DFT results

Formula & System & Theory & Remark & Lower bound of log10 of the TiN(100)-to-SiO2 uptake-rate ratio at 250 °C & Lower bound of log10 of the TiN(100)-to-SiO2 uptake-rate ratio at 350 °C & log10 of the TiN(100)/SiO2 uptake rate ratio, upper limit, at 250 °C & log10 of the TiN(100)/SiO2 uptake rate ratio, upper limit, at 350 °C \\
\hline
clean TiN(100) versus amorphous SiO2 with a surface OH density of 4.1 per nm² & initial uptake of tricarbonyl(trimethylenemethane)ruthenium after the inhibitor aniline (100 Pa; a full layer wherever it stays), precursor pressure of 10 Pa & transition-state theory on optB88-vdW//r2SCAN+rVV10 (no better than guessing on published processes) & r2SCAN+rVV10 missed its lab check on sticking probabilities; first steps on ideal surfaces, not a film's selectivity; one patch of a glass that a learned potential made; the limits are for a further step that takes 1 s or no time; the reference surface relaxed to a lower form; the slab has a lower form; this approach missed its lab check on selectivity; uptake on TiN(100) is rough & -42.1 & -35.5 & -39.9 & -31.6 \\